## Cu2O(100) with 5.6 bridging OH/nm² (model of native copper oxide), reaction Ta(NMe2)5 → Ta(NMe2)4* + NMe2* (with further changes of bonds; Ta(NMe2)5 = pentakis(dimethylamido)tantalum), 1.43 nm² cell
rev-vdW-DF2//r2SCAN+rVV10 results
remark: r2SCAN+rVV10 missed its lab check on barriers; the saddle may be that of another motion
activation energy from the adsorbed state: 0.60 eV
energy of the transition state with respect to the separated reactants: -0.24 eV

## amorphous Si3N4 with surface densities of 4.3 NH2 and 4.3 NH per nm², reaction [C5H7O2]* + Mo(NtBu)2(NMe2)2 → NMe2* + [C5H7O2]Mo(NtBu)2(NMe2) (Mo(NtBu)2(NMe2)2 = bis(tert-butylimido)bis(dimethylamido)molybdenum) at a full inhibitor layer of acetylacetone (enol) (bound by Hacac + NH2* → C5H7O2* + NH3; 3.4 per nm²), less one molecule per cell,, 1.16 nm² cell
rev-vdW-DF2//r2SCAN+rVV10 results
remark: not checked against measurements; crowded by its periodic images; from a constrained structure, not a true saddle; its edge-sharing tetrahedra may be unusually reactive; one patch of a glass that a learned potential made; the slab has a lower form
activation energy from the adsorbed state: 4.52 eV

## H-terminated Si0.5Ge0.5(001)-(2×1), pseudomorphically strained to Si (−2.0%), reaction Si2H6(g) + H* → SiH3* + SiH4(g) (exchange with a surface group; the molecule's Si atom gives one of its own H atoms to the leaving group, and takes the surface's) at a surface Si atom, 2.36 nm² cell
RPBE//r2SCAN+rVV10 results
remark: not checked against measurements; one random arrangement of the alloy
activation barrier relative to the adsorbed state: 1.53 eV
ETS − E(separated reactants): 1.92 eV
barrier for the back reaction of the adsorbed products: 1.84 eV
overall activation energy, largest rise from any state to a later one, with desorption included: 1.92 eV

## hydroxylated monoclinic ZrO2(-111), with 4.5 bridging OH per nm², reaction C4H9O2* + H2O → C4H10O2 + OH* at a full inhibitor layer of butanal (bound by butanal + H* → C4H9O*; 3.0 per nm²), 1.33 nm² cell
r2SCAN+rVV10 results
remark: this method missed its lab check on layers' densities and losses; a higher saddle may lie on the way
activation energy from the adsorbed state: 1.29 eV
energy of the transition state with respect to the separated reactants: -0.03 eV